Simulation summary

When tetragonal AlCo3O6 (I41/amd) is calculated with Boltzmann equation in r2SCAN, the share of the lattice thermal conductivity that is tunnelling between modes at 300 K by the Boltzmann equation in r2SCAN is 0.96 %, the ratio of the best direction's lattice thermal conductivity to the worst's at 300 K by the Boltzmann equation in r2SCAN is 1.40, the lattice thermal conductivity in its worst direction at 300 K by the Boltzmann equation in r2SCAN is 48.19 W/(m K), the mean width of the phonons, as a share of their frequency, at 300 K by the Boltzmann equation in r2SCAN is 0.26 %, the mean lattice thermal conductivity at 300 K by the Boltzmann equation in r2SCAN is 61.09 W/(m K) and the mean lattice thermal conductivity in r2SCAN at 300 K in grains of 20 nm is 8.3 W/(m K).
We ran r2SCAN on monoclinic RbSc5Te8 (C2/m) (temperature: 300) and found that its lattice thermal conductivity along c at 300 K by the Boltzmann equation in r2SCAN is 0.42 W/(m K).
When Na3AgGeTe4 (P-43n) is calculated with r2SCAN+rVV10, the formation energy is -0.55 eV per atom.
When trigonal CaCd2Sb2 (P-3m1) (temperature: 600, bands: hse06, carriers: holes, doping: 19) is calculated with strained cells' stresses (r2SCAN+rVV10), the longitudinal modulus, as AMSET was given it is 78 GPa.